According to HSE06, BaTa$_2$O$_3$(PO$_4$)$_2$ (space group R$\bar{3}$c) (temperature: 300) has a lattice thermal conductivity (LTC) along the highest-LTC direction, HSE06-BTE, 300 K of 1.41 W/mK, an average isotopically pure lattice thermal conductivity at 300 K (BTE, HSE06) of 1.25 W/mK, a Γ$_{4ph}$/Γ$_{total}$ of heat-carrying modes (300 K, BTE, HSE06) of 24.0 %, a phonon mean-free-path at a normalised accumulated thermal conductivity of 0.5 at 300 K (Peierls–Boltzmann equation, HSE06) of 2.2 nm, a lattice contribution to the a-axis thermal conductivity at 300 K (HSE06 + BTE) of 1.41 W/mK and a b-axis lattice thermal conductivity at 300 K (HSE06, phonon BTE) of 1.41 W/mK.

According to HSE06, barium strontium cobalt nitride (BaSrCoN$_2$) (space group C2/m) (temperature: 300) (remark: without scattering by spins) has a lattice thermal conductivity (LTC) along the highest-LTC direction, HSE06-BTE, 300 K of 1.84 W/mK, an average isotopically pure lattice thermal conductivity at 300 K (BTE, HSE06) of 1.52 W/mK, a lattice contribution to the a-axis thermal conductivity at 300 K (HSE06 + BTE) of 1.41 W/mK, a b-axis lattice thermal conductivity at 300 K (HSE06, phonon BTE) of 1.47 W/mK and a lattice thermal conductivity along the c axis at 300 K (BTE, HSE06) of 1.32 W/mK.

According to HSE06, silver zinc aluminum telluride (AgZn$_2$AlTe$_4$) (space group I$\bar{4}$2m) (temperature: 300) has a lattice thermal conductivity (LTC) along the highest-LTC direction, HSE06-BTE, 300 K of 4.95 W/mK, an average isotopically pure lattice thermal conductivity at 300 K (BTE, HSE06) of 4.91 W/mK, a Γ$_{4ph}$/Γ$_{total}$ of heat-carrying modes (300 K, BTE, HSE06) of 19.0 %, a phonon mean-free-path at a normalised accumulated thermal conductivity of 0.5 at 300 K (Peierls–Boltzmann equation, HSE06) of 163.6 nm, a lattice contribution to the a-axis thermal conductivity at 300 K (HSE06 + BTE) of 4.95 W/mK and a b-axis lattice thermal conductivity at 300 K (HSE06, phonon BTE) of 4.95 W/mK.

According to HSE06, sodium nickel oxide (Na$_2$Ni$_3$O$_6$) (space group C2/m) (temperature: 300) (remark: without scattering by spins) has a lattice thermal conductivity (LTC) along the highest-LTC direction, HSE06-BTE, 300 K of 15.58 W/mK, an average isotopically pure lattice thermal conductivity at 300 K (BTE, HSE06) of 11.80 W/mK, a lattice contribution to the a-axis thermal conductivity at 300 K (HSE06 + BTE) of 15.58 W/mK, a b-axis lattice thermal conductivity at 300 K (HSE06, phonon BTE) of 15.00 W/mK and a lattice thermal conductivity along the c axis at 300 K (BTE, HSE06) of 5.06 W/mK.

At the HSE06 level, MnSb$_4$O$_{12}$ (space group P2) (temperature: 300) (remark: without scattering by spins) shows a lattice thermal conductivity (LTC) along the highest-LTC direction, HSE06-BTE, 300 K of 7.05 W/mK, an average isotopically pure lattice thermal conductivity at 300 K (BTE, HSE06) of 5.23 W/mK, a lattice contribution to the a-axis thermal conductivity at 300 K (HSE06 + BTE) of 5.04 W/mK, a b-axis lattice thermal conductivity at 300 K (HSE06, phonon BTE) of 3.59 W/mK and a lattice thermal conductivity along the c axis at 300 K (BTE, HSE06) of 7.02 W/mK.

At the HSE06 level, Sc$_2$SiS (space group I4$_1$/amd) (temperature: 300) (remark: without scattering by electrons; metallic, and in good metals electrons carry most of the heat; the lattice part leaves out scattering by electrons, so may be too high) shows a lattice thermal conductivity (LTC) along the highest-LTC direction, HSE06-BTE, 300 K of 30.04 W/mK, an average isotopically pure lattice thermal conductivity at 300 K (BTE, HSE06) of 26.77 W/mK, a lattice contribution to the a-axis thermal conductivity at 300 K (HSE06 + BTE) of 30.04 W/mK, a b-axis lattice thermal conductivity at 300 K (HSE06, phonon BTE) of 30.04 W/mK and a lattice thermal conductivity along the c axis at 300 K (BTE, HSE06) of 19.59 W/mK.

According to HSE06, zinc platinum oxide (ZnPt$_3$O$_6$) (space group Cmmm) has a lattice thermal conductivity (LTC) along the highest-LTC direction, HSE06-BTE, 300 K of 30.64 W/mK.

According to HSE06, Ho$_2$SeS$_2$ (space group Immm) has a lattice thermal conductivity (LTC) along the highest-LTC direction, HSE06-BTE, 300 K of 7.09 W/mK.

At the HSE06 level, copper cadmium indium selenide (Cu$_2$CdIn$_2$Se$_5$) (space group C222$_1$) (temperature: 300) shows a lattice thermal conductivity (LTC) along the highest-LTC direction, HSE06-BTE, 300 K of 5.47 W/mK, an average isotopically pure lattice thermal conductivity at 300 K (BTE, HSE06) of 5.14 W/mK, a Γ$_{4ph}$/Γ$_{total}$ of heat-carrying modes (300 K, BTE, HSE06) of 21.2 %, a phonon mean-free-path at a normalised accumulated thermal conductivity of 0.5 at 300 K (Peierls–Boltzmann equation, HSE06) of 234.6 nm, a lattice contribution to the a-axis thermal conductivity at 300 K (HSE06 + BTE) of 5.47 W/mK and a b-axis lattice thermal conductivity at 300 K (HSE06, phonon BTE) of 4.67 W/mK.

At the HSE06 level, intermetallic RuSn (space group P2$_1$3) (temperature: 300) shows a lattice thermal conductivity (LTC) along the highest-LTC direction, HSE06-BTE, 300 K of 7.41 W/mK, an average isotopically pure lattice thermal conductivity at 300 K (BTE, HSE06) of 7.75 W/mK, a Γ$_{4ph}$/Γ$_{total}$ of heat-carrying modes (300 K, BTE, HSE06) of 4.0 %, a phonon mean-free-path at a normalised accumulated thermal conductivity of 0.5 at 300 K (Peierls–Boltzmann equation, HSE06) of 29.3 nm, a lattice contribution to the a-axis thermal conductivity at 300 K (HSE06 + BTE) of 7.41 W/mK and a b-axis lattice thermal conductivity at 300 K (HSE06, phonon BTE) of 7.41 W/mK.

According to HSE06, lutetium mercury oxide (Lu$_2$HgO$_4$) (space group C2/m) has a lattice thermal conductivity (LTC) along the highest-LTC direction, HSE06-BTE, 300 K of 3.95 W/mK.

At the HSE06 level, Cs2Zn3SnP4 (space group Cm) (temperature: 300) shows a lattice thermal conductivity (LTC) along the highest-LTC direction, HSE06-BTE, 300 K of 2.43 W/mK, an average isotopically pure lattice thermal conductivity at 300 K (BTE, HSE06) of 1.67 W/mK, a Γ$_{4ph}$/Γ$_{total}$ of heat-carrying modes (300 K, BTE, HSE06) of 16.0 %, a phonon mean-free-path at a normalised accumulated thermal conductivity of 0.5 at 300 K (Peierls–Boltzmann equation, HSE06) of 19.3 nm, a lattice contribution to the a-axis thermal conductivity at 300 K (HSE06 + BTE) of 1.00 W/mK and a b-axis lattice thermal conductivity at 300 K (HSE06, phonon BTE) of 2.43 W/mK.

At the HSE06 level, scheelite-type strontium molybdate shows a lattice thermal conductivity (LTC) along the highest-LTC direction, HSE06-BTE, 300 K of 3.18 W/mK.

According to HSE06, titanium vanadium oxide (Ti$_2$VO$_5$) (space group C2/c) (temperature: 300) (remark: without scattering by spins, k-mesh untested) has a lattice thermal conductivity (LTC) along the highest-LTC direction, HSE06-BTE, 300 K of 10.05 W/mK, an average isotopically pure lattice thermal conductivity at 300 K (BTE, HSE06) of 9.02 W/mK, a lattice contribution to the a-axis thermal conductivity at 300 K (HSE06 + BTE) of 8.78 W/mK, a b-axis lattice thermal conductivity at 300 K (HSE06, phonon BTE) of 8.17 W/mK and a lattice thermal conductivity along the c axis at 300 K (BTE, HSE06) of 9.97 W/mK.

According to HSE06, magnesium mercury telluride (Mg$_3$HgTe$_4$) (space group P$\bar{4}$3m) (temperature: 300) has a lattice thermal conductivity (LTC) along the highest-LTC direction, HSE06-BTE, 300 K of 3.03 W/mK, an average isotopically pure lattice thermal conductivity at 300 K (BTE, HSE06) of 3.09 W/mK, a Γ$_{4ph}$/Γ$_{total}$ of heat-carrying modes (300 K, BTE, HSE06) of 22.3 %, a phonon mean-free-path at a normalised accumulated thermal conductivity of 0.5 at 300 K (Peierls–Boltzmann equation, HSE06) of 51.1 nm, a lattice contribution to the a-axis thermal conductivity at 300 K (HSE06 + BTE) of 3.03 W/mK and a b-axis lattice thermal conductivity at 300 K (HSE06, phonon BTE) of 3.03 W/mK.

At the HSE06 level, Ac2Be2O5 (space group C2/c) shows a lattice thermal conductivity (LTC) along the highest-LTC direction, HSE06-BTE, 300 K of 2.91 W/mK.